First-principles data

Q: What does HSE06-D3(BJ)//r2SCAN+rVV10 give for the reaction Ga(CH3)3(g) → Ga(CH3)2* + CH3* (dissociative adsorption; Ga(CH3)2 goes to the P atom and CH3 to the In atom) at two bonded surface atoms (bare In and bare P) on clean InP(110) surface (1.47 nm² cell) (remark: r2SCAN+rVV10 missed its lab check on barriers)?
A: The forward barrier from the adsorbed state is 0.38 eV, the transition-state energy relative to the separated reactants is -0.97 eV and the reverse activation barrier E$_a$,r is 0.48 eV.

Q: What does rev-vdW-DF2//r2SCAN+rVV10 give for the etch step (*O)Si(OH)3 + H2O(g) → *OH + Si(OH)4(g) (H2O breaking the last Si-O back bond; once the site has reacted with 2 H2O) on amorphous SiO$_2$ slab terminated with OH at an areal density of 4.1 nm⁻² (at the Si that starts bonded to O at 1.61, O at 1.61, O at 1.63 and O at 1.65 Å, whose 1.63 Å bond breaks, 1.45 nm² cell) (remark: r2SCAN+rVV10 missed its lab check on barriers; one patch of a glass that a learned potential made; one site of one small amorphous model; the surface is metastable, as it has a lower form)?
A: The forward barrier from the adsorbed state is 1.56 eV, the transition-state energy relative to the separated reactants is 0.87 eV and the activation energy of the reverse reaction starting from the adsorbed products is 1.34 eV.

Task: estimate the rev-vdW-DF2//r2SCAN+rVV10 result for the etch step (*Si)3Si• + BCl3(g) → (*Si)3SiCl + BCl2(g) (the dangling bond taking Cl from BCl3) on Si(111) with one F on each top Si atom (1.15 nm² cell) (remark: r2SCAN+rVV10 missed its lab check on barriers; semilocal DFT tends to lower or remove radicals' barriers).
Answer: activation energy E$_a$, referenced to the adsorbed state 0.98 eV, transition-state energy relative to the separated reactants 0.71 eV, activation energy of the reverse reaction, measured from the adsorbed products -0.01 eV and overall barrier height with desorption, max(E$_j$ − E$_i$) for state j after state i 1.19 eV

Q: What does HSE06-D3(BJ)//r2SCAN+rVV10 give for the reaction O-[C5H13O2Si]* + Hf(OtBu)4 → O-Hf(OtBu)3* + [C5H13O2Si]OtBu* (Hf(OtBu)4 = tetrakis(tert-butoxo)hafnium) at a full inhibitor layer of trimethoxy(propyl)silane (bound by Si(nPr)(OMe)3 + H* → SiC5H13O2* + CH4O; 2.5 per nm²), less one molecule per cell, on a-HfO$_2$ slab with 6.7 surface OH per nm² (1.19 nm² cell) (remark: not checked against measurements; an unconfirmed saddle; crowded by its periodic images; one patch of a glass that a learned potential made)?
A: The activation energy E$_a$ referenced to the adsorbed state is 2.01 eV.

Q: What does rev-vdW-DF2//r2SCAN+rVV10 give for the reaction C5H9O* → C4H9* + CO* at a full inhibitor layer of pivalic acid (bound by tBuCOOH → C5H9O* + O* + ½ H2; 2.6 per nm²) on clean Mo(110) (1.54 nm² cell) (remark: r2SCAN+rVV10 missed its lab check on layers' densities and losses)?
A: The activation energy is 1.73 eV.

Task: estimate the rev-vdW-DF2//r2SCAN+rVV10 result for the reaction H* + H* → H2(g) (recombinative desorption) at the two atoms of one dimer (Ga-H and As-H) on otherwise clean GaAs(001)-c(4×4)α (the dimer is the middle one of its block, 1.28 nm² cell) (remark: r2SCAN+rVV10 missed its lab check on barriers; the surface rearranged as it relaxed).
Answer: activation barrier 1.18 eV and reverse reaction barrier relative to the adsorbed product state 1.35 eV

Q: What does r2SCAN on r2SCAN+rVV10 geometries give for the reaction In-O + H2O → In-OH + H-O of one molecule with one In-O bond in amorphous InGaZnO4 (at one 2.12 Å bond picked for a low transition state, with the attacked In bonded to 6 O, and the leaving O to 1 Zn and 2 In at angles of 116° and 138° to the bond) (remark: barely checked against measurements; a learned potential made the glass; other bonds change too; probably about 0.2 eV too low, to judge by coupled cluster on molecules; the search is unsure in glasses with a metal; includes the molecule's move from another atom, where it may react more easily; the attacked bond doesn't fully break)?
A: The barrier height from the molecule's lowest-energy configuration adjacent to the bond is 0.11 eV.

Q: What does ωB97M-V//r2SCAN+rVV10 give for the etch step (*Ge)2(*SiH)GeF + HF(g) → (*Ge)(*SiH)GeF2 + *GeH (HF breaking the Ge-Ge back bond) on Si$_{0.5}$Ge$_{0.5}$(100)-(2×1) with one H per dimer atom (1.22 nm² cell) (remark: r2SCAN+rVV10 missed its lab check on barriers; one random arrangement of the alloy)?
A: The activation energy E$_a$, referenced to the adsorbed state is 1.93 eV, the transition-state energy relative to the separated reactants is 1.39 eV and the barrier height for the reverse reaction is 1.41 eV.